DFT results

## CuIn4 in C2/m, neutral Cu vacancy, 30-atom cell, In-rich
r2SCAN+rVV10 results
remark: doubtful: it includes the strain energy of another functional's geometry
defect formation enthalpy ΔHf: 0.39 eV

## rhombohedral MgHg2Zn2Te5(11-20) surface in R3m, 6.7 Å thick layer
DFT (r2SCAN) results
electron affinity (EA): 3.74 eV